Simulation summary

Q: What does HSE06 on r2SCAN geometries give for a Zn atom (bonded to 4 O; to 5 O without the defect; 2.46 Å from the defect) at an O vacancy holding one H (charge +1; as H on metal; the missing O was bonded to 2 Ga and 2 Zn; nearest metals Ga at 1.8 Å, Ga at 1.9 Å, Zn at 2.5 Å, Zn at 2.7 Å and Zn at 3.3 Å) in amorphous In-Ga-Zn oxide (In:Ga:Zn = 1:1:4) (remark: such values missed their lab check; a learned potential made the glass; includes a lasting rearrangement of the glass)?
A: The ⁶⁷Zn quadrupole coupling C_Q (eQV_zz/h) is -13.5 MHz.

Q: What does r²SCAN give for N on O's site next to Ta on Hf's site in monoclinic HfO2 (P21/c) (on the O site with 4 Hf neighbours at a mean 2.20 Å, net spin 0 μB at charge 0 and 1 μB at charge -1) (remark: from an extrapolated curve; such values missed their lab check)?
A: The Franck–Condon relaxation energy in charge state -1 after a vertical transition from charge state 0 is 0.65 eV and the HR factor, q = -1, starting at the q = 0 geometry is 13.

Task: estimate the rev-vdW-DF2 result for Zr(CH3)I3 adsorbate on D0₂₃-type ZrAl3(110), Al termination.
Answer: shortest Zr–Al bond length between adsorbate and surface 2.92 Å, shortest Zr(adsorbate)–Zr(surface) bond length 3.02 Å, shortest C–Al bond length between adsorbate and surface 2.17 Å, shortest I–Al bond length between adsorbate and surface 2.75 Å, Zr–C bond distance in the adsorbate 2.45 Å and maximum C-H bond length within the adsorbate 1.12 Å

Q: What does r²SCAN give for an O atom (bonded to 4 In; 3.62 Å from the defect) at an O vacancy holding one H (charge -1; as H on metal; the missing O was bonded to 3 In; nearest metals In at 1.7 Å, In at 1.9 Å, In at 2.2 Å, In at 3.3 Å and In at 3.7 Å) in amorphous indium-zinc oxide (2:1 In:Zn) (remark: not checked against measurements; a learned potential made the glass; it may ionize in a larger cell; metals trap two of the electrons, and in HSE06 such forms are almost never as stable as charge +1; without the cell's charged background, about 0.2 eV higher per unit of positive charge; with the core hole its sign may differ)?
A: The ΔEB(O 1s, initial state) with respect to the pristine-film O average is -0.05 eV and the initial-state chemical shift of the O 1s XPS binding energy from the same atom's defect-free value is -0.18 eV.

Task: estimate the HSE result for a Ti–O defect pair (Ti_Si–O_i) in 4H-SiC (4H polytype, charge -1, spin 1/2, on the quasi-cubic site of Si, about Cs symmetry, nucleus: Ti with 1 O at 1.95 Å and 4 C at 2.03 to 2.08 Å, part of the defect and with the most spin) (remark: not checked against measurements; this charge is never the stable one; sensitive to the k-mesh).
Answer: ⁴⁷Ti QCC 39.7 MHz and quadrupolar asymmetry parameter ηQ 0.24

Task: estimate the HSE06 ΔSCF on r2SCAN geometries result for the O atom (of those within 4 Å) whose 1s level changes most at an O vacancy holding one H (charge +1) in amorphous indium-gallium oxide (1:2 In:Ga) (remark: not checked against measurements; a learned potential made the glass; without the cell's charged background, about 0.2 eV higher per unit of positive charge; some sites aren't minima in HSE06; some sites include a lasting rearrangement of the glass).
Answer: average O 1s binding energy shift of 24 sites with respect to the O average in the defect-free film 0.27 eV, minimum ΔEB(O 1s) over 24 sites, referenced to the mean for O in the defect-free film -1.02 eV, O 1s core-level binding energy shift relative to the O average in the defect-free film (maximum over 24 sites) 1.07 eV, O 1s core-level shift (CLS) averaged over the 6 sites with 3 Ga as bonded neighbours and referenced to the mean O binding energy in the defect-free film 0.49 eV, ΔBE(O 1s) vs. the defect-free film's O mean, avg. of the 3 sites bonded to 2 In + 1 Ga -0.23 eV and ΔBE(O 1s) vs. the defect-free film's O mean, avg. of the 3 sites bonded to 2 In + 2 Ga 0.26 eV

Q: What does optB88-vdW//rev-vdW-DF2 give for the reaction SiH* → H* + Si* on Si-terminated Mo3Si(110) precovered with 4.4 Cl per nm² (surface cell area 1.35 nm²) (remark: the same calculation in rev-vdW-DF2 missed its lab check on clean surfaces' barriers; the clean surface's value is doubtful)?
A: The transition-state destabilization relative to the clean surface, both energies referenced to the gas (positive = less stable) is -0.06 eV.

Task: estimate the DD-PBE0 on HSE06 geometries result for substitutional Co on the Si site (Co_Si) in sinoite (Si2N2O) (charge -1, spin 2, about C1 symmetry, nucleus: N with 2 Si at 1.68 Å and 1 Co at 1.88 Å, 1.88 Å from the atom with the most spin, mean of 2 alike).
Answer: isotropic hyperfine parameter A_iso of ¹⁴N 8.29 MHz, ¹⁴N anisotropic hyperfine constant b (A∥ = a + 2b) -1.19 MHz, ¹⁴N quadrupole coupling constant e²qQ/h -1.37 MHz and Voronoi atomic spin population ρ 0.173 electrons

Q: What does RPBE at r2SCAN's lattice give for a C–vacancy defect pair (C_B–V_B) in zinc-blende BN (Cs geometry, charge q = -1)?
A: The shortest C–N bond length at the defect is 1.400 Å.

Task: estimate the LAK result for Ge substituting for Hf in a stack of monoclinic HfO2(010) sandwiched between Mo(110) electrodes with 5.6 extra O atoms/nm² (interface 1, 2.8 Å from the electrode's outermost plane, site with 7 O neighbours, 9.4×10¹³ per cm²) (remark: one site in one model; includes another atom's leaving its site; another form of the defect shifts it differently; only its sign was checked against measurements).
Answer: ΔSBH for electrons (positive = increase in effective work function) 0.37 eV

Q: What does PBEsol on r2SCAN geometries give for solute Ir atoms in TaN (#189) (chemical potentials bounded by the elemental phases or spontaneous vacancy formation, competing compounds not considered) (remark: the same calculation in r2SCAN missed its lab check; may not be converged with the cell's size; this route is in doubt)?
A: The Ta-rich equilibrium activation enthalpy of diffusion via V_Ta, with its most stable site as the zero of energy is 6.53 eV and the equilibrium activation energy Q for diffusion via Ta vacancies in the N-rich limit, measured from its lowest-energy site is 3.84 eV.

Task: estimate the transition-state theory with Eckart tunneling on PBE0-D3(BJ)//ωB97X-D3(BJ) result for the ligand redistribution WO2Cl2(g) + BBr3(g) → WO2BrCl(g) + BBr2Cl(g) (remark: not checked against measurements).
Answer: base-10 logarithm of the limiting high-pressure rate constant k∞ in cm³ molecule⁻¹ s⁻¹ at 100 °C -19.5, base-10 logarithm of the limiting high-pressure rate constant k∞ in cm³ molecule⁻¹ s⁻¹ at 200 °C -18.6, base-10 logarithm of the limiting high-pressure rate constant k∞ in cm³ molecule⁻¹ s⁻¹ at 300 °C -18.1 and base-10 logarithm of the limiting high-pressure rate constant k∞ in cm³ molecule⁻¹ s⁻¹ at 400 °C -17.6